Simulation summary

Q: What does r²SCAN with a full core hole give for an O atom (of a hydroxyl; neighbours In at 2.13 Å (which has 5 O), Zn at 2.25 Å (4 O), In at 2.28 Å (6 O); H at 1.018 Å; 1.02 Å from the defect) at interstitial H (charge +1; as a hydroxyl; nearest metals In at 2.5 Å, In at 2.6 Å, Zn at 2.7 Å, In at 2.8 Å and Zn at 2.9 Å) in amorphous In-Zn oxide (In:Zn = 2:1) (remark: such values missed their lab check; a learned potential made the glass)?
A: The shift of the onset of the O K-edge absorption (relative to the same atom without the defect) is 1.86 eV and the shift of the centroid of the O K-edge absorption (relative to the same atom without the defect) is 1.24 eV.